When Nb7Ni6 (R-3m) (-2% uniaxial strain along [1-100]) is calculated with DFT-PBEsol, the density of states within about 0.4 eV of the Fermi level is 0.995 states/eV per atom, the energy relative to the unstrained cell is 5.003 meV/atom and the uniaxial stress, positive in tension is -5.488 GPa.

We ran r2SCAN-L on SnPt2S3Se3 (Cm) and found that its calculated band gap is 0.33 eV.

When tetragonal rutile vanadium dioxide ([001], [100] shear strain component = +3%) is calculated with DFT-PBEsol, the net magnetic moment is 0.33 μB per atom.

We ran DFT-PBEsol on rhombohedral AgF2H (R-3m) (remark: doubtful) and found that its hole mass (harmonic mean over directions) is 5.093 m_e.